First-principles data

rhombohedral ZnInPS (R3m) was studied in r²SCAN, where its mean Bader charge (Zn) equals 0.89 e, its mean Bader charge (In) equals 1.04 e, its mean Bader charge (P) equals -0.95 e and its mean Bader charge (S) equals -0.98 e.
triclinic NbP2Se6 (P1) was studied in r2SCAN+rVV10, where its bulk modulus equals 20 GPa.
Li2Pr2Ge3 (Cmcm) was studied in r²SCAN, where its nearest neighbours (Ge–Ge) equals 2.49 Å, its nearest neighbours (Li–Ge) equals 2.60 Å, its nearest neighbours (Li–Pr) equals 3.13 Å and its nearest neighbours (Pr–Ge) equals 3.15 Å.
Within r²SCAN, Ni4GeSi3 (Pm) is found to have a field gradient Vzz (Ge) of -5.27 ×10²¹ V/m², a field gradient's asymmetry (Ge) of 0.89, a quadrupole coupling size (Ge) of 25.0 MHz and a highest NQR line (Ge) of 3.88 MHz.
UCoH6 (R-3m) was studied in r²SCAN, where its electrons per atom (filled shells, H 1s) equals 1.1 and its band centre from the Fermi level (filled shells, H 1s) equals -5.31 eV.
trigonal SrCa2As2 (P-3m1) was studied in r2SCAN+rVV10, where its electron mass (in the ab plane) equals 0.72 m_e and its electron mass (along c) equals 0.94 m_e.
triclinic C14H19NO5 (P1) was studied in r2SCAN+rVV10, where its electron mass (at 12° from [011]) equals 22 m_e.
Within r2SCAN+rVV10, Ba2NiP2 (C2/m) is found to have a plasma frequency of 1.91 eV, a rms Fermi velocity of 2.41 ×10⁵ m/s, a resistivity times mean free path of 38.5 ×10⁻¹⁶ Ω m², a lowest plasma frequency of 0.94 eV, a highest plasma frequency of 2.95 eV and a resistivity times mean free path along best axis of 19.2 ×10⁻¹⁶ Ω m².
Within r²SCAN, Mg4Ag (R-3m) is found to have a field gradient Vzz (Ag) of 0.93 ×10²¹ V/m² and a field gradient's asymmetry (Ag) of 0.00.
FrNbCl6 (C2/c) was studied in HSE06, where its calculated band gap equals 3.41 eV.
Within r²SCAN, YTc2 (P63/mmc) is found to have a field gradient Vzz (Y) of 0.51 ×10²¹ V/m² and a field gradient's asymmetry (Y) of 0.00.
Within r²SCAN, orthorhombic TmNiGa2 (Cmcm) is found to have a unscreened plasma energy of free electrons of 4.14 eV, a least unscreened plasma energy over polarisations of 3.40 eV, a lowest plasmon of 14.74 eV, a plasmonic quality −ε1/ε2 at 633 nm of 0.12, a sunlight absorbed by an opaque piece of 44 % and a daylight through a 10 nm film of 25 %.
Within r²SCAN, tetragonal Sr3YIn4 (P4/mmm) is found to have a shear modulus of 19.9 GPa, a Young's modulus of 50.5 GPa, a Poisson ratio of 0.27, a density of 5.35 g/cm³, a hydrostatic bulk modulus of 36.3 GPa and a universal anisotropy index of 2.9.
Within r²SCAN, orthorhombic K2ThTe3O12 (Pnma) is found to have an electron mass (along c) of 0.53 m_e, an electron mass (along b) of 0.55 m_e and an electron mass (along a) of 0.58 m_e.
Within r²SCAN, hexagonal MgGa2 (P63/mmc) is found to have a nearest neighbours (Ga–Ga) of 2.58 Å and a nearest neighbours (Mg–Ga) of 2.82 Å.
tetragonal MgZrAl2 (P4/mmm) was studied in r²SCAN, where its interband ε2 (0.5 eV) equals 18, its interband ε2 (0.75 eV) equals 18, its interband ε2 (1 eV) equals 18, its interband ε2 (1.25 eV) equals 18, its interband ε2 (1.5 eV) equals 18 and its interband ε2 (2 eV) equals 24.